DFT results

Calculations on Li4NCl [R-3m] (+1% biaxial strain in the (0001) plane) with rev-vdW-DF2 yield an effective mass of electrons of 0.39 m_0.
With PBEsol, we obtain for Ba1 Pd1 Si2 Sn1 [I4mm, #107] a C33 of 127.0 GPa, a C44 of 46.51 GPa, a Voigt-Reuss-Hill Poisson ratio ν_VRH of 0.282, an aggregate compressional wave velocity V_P of 4.607 km/s, an isotropic aggregate V_S of 2.538 km/s and a Debye temperature Θ_D from the average sound velocity of 301.6 K.
With PET-OMAD-S (machine-learned potential), we obtain for Os2 Si2 Y1 [I4/mmm, #139] a G_Hill of 78.24 GPa, an isotropic Young's modulus in the Voigt–Reuss–Hill (VRH) scheme of 201.6 GPa, a Voigt-Reuss-Hill Poisson ratio ν_VRH of 0.288, an aggregate compressional wave velocity V_P of 4.971 km/s, an isotropic aggregate V_S of 2.712 km/s and a Debye temperature Θ_D from the average sound velocity of 354.4 K.
With BLYP, we obtain for Cu1 Lu1 O2 [R-3m, #166] an enthalpy of formation of -2.5 eV per atom.
With PET-OMat-S (machine-learned potential), we obtain for Ge3 Se2 Sn2 Te3 [R3m, #160] a softest optical mode frequency at q = 0 (negative if unstable) of 29.95 cm-1.
With HSE06, we obtain for Ca1 Ge2 Si2 [P6₃/mmc, #194] (remark: doubtful) an electronic density of states near the Fermi level (within about 0.2 eV) of 0.245 states/eV per atom.
With PBEsol, we obtain for carborundum [Imm2, #44] (biaxial ε_∥ = +1.5%, (010) plane) a strain energy E_s of 6.726 meV atom⁻¹ and a mean biaxial stress (tension positive) of 6.733 GPa.
With rVV10, we obtain for NaAlP2SeS5 [P1] a cell volume per atom of 22 Å3/atom.
With PBEsol, we obtain for Al1 Si2 Y2 [Immm, #71] an enthalpy of formation of -0.8 eV per atom.
Calculations on B1 Ga3 P4 [P-4m2, #115] ((001) plane strained biaxially by +2.25%, remaining dimensions unchanged) with PBEsol yield a strain energy E_s of 11.97 meV atom⁻¹ and a mean biaxial stress (tension positive) of 4.580 GPa.
Calculations on Cu1 Hg5 [P4/mmm, #123] with HSE06 yield an electronic density of states near the Fermi level (within about 0.2 eV) of 0.297 states/eV per atom.
Calculations on In1 S3 Sb1 [Cmc2₁, #36] with r2SCAN+D3(BJ) yield an effective mass of electrons of 0.36 m_0.